DFT results

ZrPtS₂Se₂ in #6, sheet, 1 layer; PET-OMAD-S+D3(BJ) (machine-learned potential); cleavage energy: 0.75 J/m2
Ga₃B₂As₅ in #8; DFT (LDA); calculated gap between filled and empty levels: 0.022 eV
GeSc2SeTe3 in Imm2, (100) surface, 8.7 Å film; DFT (LDA); electron affinity: 4.52 eV
TaWTe₄, sheet; LDA+SOC; density of states within about 0.4 eV of the Fermi level: 0.580 states/eV per atom
ordered CoGe₀.₂₅Si₀.₇₅ in #146, neutral silicon-site vacancy, 32-atom cell, from the pure elements; DFT-PBEsol (remark: doubtful); defect formation energy: 2.90 eV
Na₂MnCl₄ in #55, (010)-oriented surface, 5.9 Å film; DFT-PBEsol; ionization energy: 5.16 eV
ordered Ba₀.₇₅Sr₀.₂₅ZrO₃ in #229; rigid-ion Morse (force field); bulk modulus: 180 GPa
La₂Y₂Lu₂O₉ in #156, neutral lutetium on the lanthanum site (site 2 of 2), 45-atom cell, from the pure elements; MACE-MPA-0 (machine-learned potential); defect formation energy: -0.68 eV
In₂Al₅PAs₆ in #1, neutral arsenic-site vacancy (site 2 of 6), 28-atom cell; PBE+D3 (remark: doubtful); net spin moment of the cell: 0.333 μB; largest spin moment on one atom: 0.028 μB
NbW₃Se₈ in #25; LAK; density of states within about 0.4 eV of the Fermi level: 0.249 states/eV per atom
ordered Sn₀.₅Ge₀.₂₅Si₀.₂₅ in #160, (112̄0)-oriented surface, 6.4 Å film, hydrogen-capped; DFT-PBEsol; distance between the film's outermost nuclei other than H: 4.553 Å; shortest distance between two atoms other than H: 2.419 Å
CsCl-type ruthenium monosilicide in #221, neutral ruthenium-site vacancy, 32-atom cell; DFT-PBEsol (remark: doubtful); density of states within about 0.4 eV of the Fermi level: 0.217 states/eV per atom